DFT results

Crystal	Space group	Functional	Remark	Effective mass of electrons [m0]
RbBaSbCl$_6$	P312, no. 149	AM05	-	1.51
Pb$_3$ZnS$_3$Te	Pm, no. 6	LDA	-	0.58
YSbV$_2$O$_8$	I$\bar{4}$m2, no. 119	rev-vdW-DF2+U	-	1.69
orthorhombic NaAcPb2Se2S2	Imm2, no. 44	PBEsol	-	0.15
Sc$_2$InAlN$_4$	P4mm, no. 99	TASK	-	0.34
Ti$_3$Si$_5$C$_8$	P3m1, no. 156	PBEsol	-	0.69
HfRhP	F-43m	PBEsol	-	0.56
CaSnWO$_6$	P312, no. 149	PBEsol	-	0.68
Li2AcBSe3S	Cm	PBEsol	-	0.42
Cs$_2$Rb$_2$AuBr$_3$	Cmmm, no. 65	PBEsol	doubtful	0.63
SnIn$_4$S$_7$	P$\bar{3}$m1, no. 164	mTASK	-	0.38
Ag$_2$MgSnCl$_6$	R3, no. 146	r²SCAN+SOC	-	0.90
Cd3HgS3Se	R3m	GLLB-SC	-	0.11
tetragonal RbK4CuO2S	P4/mmm, no. 123	PBEsol	-	0.62
Sc$_3$Ga$_2$Al$_2$N$_7$	R$\bar{3}$m, no. 166	r²SCAN	-	0.40
Li$_5$CuO$_4$	C2/m, no. 12	TASK	-	1.33